Simulation summary

formula & space group & theory & average of the 5 shortest interatomic distances from the As site [angstrom] \\
\hline
thortveitite-type magnesium pyroarsenate & C2/m, #12 & r2SCAN & 1.864 \\